First-principles data

Q: What does DFT (r2SCAN) give for Br$_4$Cs$_2$F$_2$Se in I4/mmm?
A: The ΔE$_f$ is -1.57 eV per atom.

Q: What does DFT (r2SCAN) give for CuS in F-43m?
A: The ΔE$_f$ is -0.30 eV per atom.
In the lab, CuS (P63/mmc) shows a formation enthalpy of -53.1 kJ/mol (298 K).

Task: estimate the DFT (LDA) result for GaInN$_4$Sc$_2$ in R3m (remark: doubtful: it includes the strain energy of another functional's geometry).
Answer: ΔE$_f$ -1.22 eV per atom

Task: estimate the r2SCAN+SOC result for KIn2 in Imma.
Answer: ΔE$_f$ -0.28 eV per atom